{"compound": "the reaction SiCl4* → SiCl3* + Cl* on Rh(111)", "method": "harmonic transition-state theory on r2SCAN+rVV10//rev-vdW-DF2", "remark": "the same calculation in rev-vdW-DF2 missed its lab check on barriers; the saddle is mainly another motion than the bond's breaking; the slab's lower magnetic state isn't used", "200 °C forward rate constant, log10(k/s⁻¹)": 9.6, "300 °C forward rate constant, log10(k/s⁻¹)": 10.1, "400 °C forward rate constant, log10(k/s⁻¹)": 10.4, "log10(k_rev/s⁻¹) at 300 °C, per site at unit coverages": -7.7, "log₁₀ of the surface reaction probability per collision from the gas phase at 300 °C": 0.0}
{"compound": "the reaction CH3CH* → CH3C* + H* on Si-terminated MnP-type RhSi(011) (axes b < a < c)", "method": "harmonic transition-state theory on r2SCAN+rVV10//rev-vdW-DF2", "remark": "the same calculation in rev-vdW-DF2 missed its lab check on barriers", "200 °C forward rate constant, log10(k/s⁻¹)": 0.7, "300 °C forward rate constant, log10(k/s⁻¹)": 2.9, "400 °C forward rate constant, log10(k/s⁻¹)": 4.5, "log10(k_rev/s⁻¹) at 300 °C, per site at unit coverages": 9.6}
{"compound": "reaction MoF* + H* → Mo* + HF* on Si-terminated Mo5Si3(110)", "method": "harmonic transition-state theory on RPBE//rev-vdW-DF2", "remark": "the saddle is only one stage's, and another may be higher; DFT didn't follow the whole path; the saddle is mainly another motion than the bond's breaking", "log10 of the forward rate coefficient in s⁻¹ per surface site at 200 °C, for unit coverages of the reactants": -9.6, "log10 of the forward rate coefficient in s⁻¹ per surface site at 300 °C, for unit coverages of the reactants": -5.3, "log10 of the forward rate coefficient in s⁻¹ per surface site at 400 °C, for unit coverages of the reactants": -2.3, "log10(k_rev/s⁻¹) at 300 °C, per site at unit coverages": 12.9}
{"compound": "surface reaction cyclo[CCHCHCHCH](a) → CHCHCHCCH(a) on the Cu(111) facet", "method": "harmonic transition-state theory on optB88-vdW//rev-vdW-DF2", "remark": "the same calculation in rev-vdW-DF2 missed its lab check on barriers", "200 °C forward rate constant, log10(k/s⁻¹)": -5.7, "300 °C forward rate constant, log10(k/s⁻¹)": -2.4, "400 °C forward rate constant, log10(k/s⁻¹)": -0.1, "log10 of the reverse rate constant in s⁻¹ at 300 °C": 3.8}
{"compound": "dissociation of adsorbed SiClCH2CHCH2 into adsorbed SiCH2CHCH2 and an adsorbed Cl atom on Si-terminated PtSi(011) (axes b < a < c)", "method": "harmonic transition-state theory on r2SCAN+rVV10//rev-vdW-DF2", "remark": "the same calculation in rev-vdW-DF2 missed its lab check on barriers; the barrier may be far too high, as the path may not begin at the reactant's lowest pose", "200 °C forward rate constant, log10(k/s⁻¹)": 6.4, "300 °C forward rate constant, log10(k/s⁻¹)": 7.5, "400 °C forward rate constant, log10(k/s⁻¹)": 8.3, "log10(k_rev/s⁻¹) at 300 °C, per site at unit coverages": 5.0}
{"compound": "elementary step Si2H6* → SiH3SiH2* + H* on the Si termination of tetragonal MoSi2(112) at 7.3 nm⁻² O precoverage", "system": "A = 1.24 nm²", "method": "harmonic transition-state theory on rev-vdW-DF2", "remark": "this method missed its lab check on clean surfaces' barriers; the surface itself rearranges; the layer rearranges into a lower form than its reference; the layer has a lower arrangement that the search missed; counts from the reactant's rearranged layer; may include a further rebuilding of the surface; a lower path may have been missed", "200 °C forward rate constant, log10(k/s⁻¹)": 8.5, "300 °C forward rate constant, log10(k/s⁻¹)": 9.2, "400 °C forward rate constant, log10(k/s⁻¹)": 9.7, "log10(k_rev/s⁻¹) at 300 °C, per site at unit coverages": 2.6}
{"compound": "HCOOH(a) → COOH(a) + H(a) on the Mo(111) facet", "method": "harmonic transition-state theory on r2SCAN+rVV10//rev-vdW-DF2", "remark": "the same calculation in rev-vdW-DF2 missed its lab check on barriers", "200 °C forward rate constant, log10(k/s⁻¹)": 9.9, "300 °C forward rate constant, log10(k/s⁻¹)": 10.4, "400 °C forward rate constant, log10(k/s⁻¹)": 10.7, "log10(k_rev/s⁻¹) at 300 °C, per site at unit coverages": 5.5, "log₁₀ of the surface reaction probability per collision from the gas phase at 300 °C": 0.0}
{"compound": "SiHCl2* → SiHCl* + Cl* on the Si-terminated NbSi2(10-12) surface", "method": "harmonic transition-state theory on RPBE//rev-vdW-DF2", "200 °C forward rate constant, log10(k/s⁻¹)": 10.0, "300 °C forward rate constant, log10(k/s⁻¹)": 10.4, "400 °C forward rate constant, log10(k/s⁻¹)": 10.7, "log10(k_rev/s⁻¹) at 300 °C, per site at unit coverages": 4.8}